[rev-vdW-DF2] dissociation of Mo(NH2)(HF)* into Mo(NH2)* and HF* on Mo/N-terminated β-Mo2N(001) (remark: this method puts whole depositions too far uphill): reaction energy with each species adsorbed separately = 0.09 eV
[B2GP-PLYP-D3(BJ)//ωB97X-D3(BJ)] gas-phase dissociative electron attachment e⁻ + BCl3(OMe2) → BCl2(OMe2)⁻ (as loosely held pieces) + Cl (remark: not checked against measurements): 0 K thermochemical limit for the reaction = 2.58 eV
[r2SCAN with HSE06 band edges] tetragonal ZrO2, iron in an interstitial position (Fe_{i}), in the growth that favours it most, with chemical potentials relative to the elements of 0 eV for Fe (remark: a lower state may be missing; not checked against measurements): formation energy in the +5 charge state with the Fermi level at the valence band maximum = -9.58 eV, formation energy in the +4 charge state with the Fermi level at the valence band maximum = -8.24 eV, formation energy in the +3 charge state with the Fermi level at the valence band maximum = -6.31 eV, formation energy in the +2 charge state with the Fermi level at the valence band maximum = -3.66 eV, formation energy in the +1 charge state with the Fermi level at the valence band maximum = -0.55 eV, formation energy in the 0 charge state with the Fermi level at the valence band maximum = 4.28 eV
[LAK on r2SCAN geometries] amorphous InGaZnO4, In atom (bonded to 5 O; 3.82 Å from the defect) at interstitial H (charge -1; as H on metal; nearest metals Zn at 1.7 Å, Zn at 1.7 Å, Zn at 2.6 Å, Zn at 2.8 Å and Zn at 3.3 Å) (remark: such values missed their lab check, which had only other elements; a learned potential made the glass; usually not the lowest form at this charge; includes a lasting rearrangement of the glass): quadrupole coupling constant C_Q of ¹¹⁵In = -209 MHz